Simulation summary

Calculations on B2 HfRu with DFT (PBEsol) yield a K_0 of 215 GPa.
With MACE-MPA-0+D3(BJ) (machine-learned potential), we obtain for GaIn3S4 (space group P3m1) a K_0 of 33 GPa.
Calculations on AlGa3N2P2 (space group P3m1) with PET-OMat-S (machine-learned potential) yield a K_0 of 98 GPa.
Calculations on Mo2CoNi2 (space group I4mm) with MACE-MPA-0 (machine-learned potential) yield a K_0 of 207 GPa.
With PBE+D3(BJ), we obtain for Be2BiI (space group P3m1) a K_0 of 23 GPa.
Calculations on H4MgO2Cl2 (space group C2/m) with DFT (PBEsol) yield a K_0 of 22 GPa.
Calculations on MgO2Zn (space group Pmn21) with SevenNet-l3i5 (machine-learned potential) yield a K_0 of 122 GPa.
With DFT (PBEsol), we obtain for Cd6S5Se (space group P3m1) a K_0 of 60 GPa.
Calculations on HfPtSi (space group F-43m) with rev-vdW-DF2 yield a K_0 of 168 GPa.
Calculations on Co3In2 (space group R-3m) with PET-OMat-S (machine-learned potential) yield a K_0 of 99 GPa.
Calculations on diamond cubic Si with MACE-MPA-0 (machine-learned potential) yield a K_0 of 86 GPa. In experiments on it, the bulk modulus is 99 GPa (experimental reference value).
Calculations on Zn3SeTe2 (space group I-4m2) with DFT-LDA yield a K_0 of 59 GPa.